Computed values

formula  system  functional  remark  total-energy difference (this phase minus rutile) [meV per formula unit]
TiO2:Ga,Cl (α-PbO2 structure, 1 Ga_Ti and 1 Cl_O per cell of 16 f.u.)  lowest-energy config. found, stress σ = 0  r2SCAN+rVV10  this method missed its lab check; the rutile cell can't hold a distortion that may lower it; these methods wrongly put other TiO2 phases below rutile; the α-PbO2-type cell's phonons weren't tested  -5.7
anatase-phase TiO2 in which 1 La and 1 V replace Ti atoms in a cell of 16 formula units  lowest-energy config. found, stress σ = 0  DFT (LDA)  the same calculation in r2SCAN+rVV10 missed its lab check; the rutile cell is partly reconstructed; the rutile cell can't hold a distortion that may lower it; these methods wrongly put other TiO2 phases below rutile  -30.3
TiO2:Bi,F (α-PbO2 structure, 1 Bi_Ti and 1 F_O per cell of 16 f.u.)  lowest-energy config. found, stress σ = 0  r2SCAN+rVV10  this method missed its lab check; the rutile cell can't hold a distortion that may lower it; these methods wrongly put other TiO2 phases below rutile; the α-PbO2-type cell's phonons weren't tested  -36.5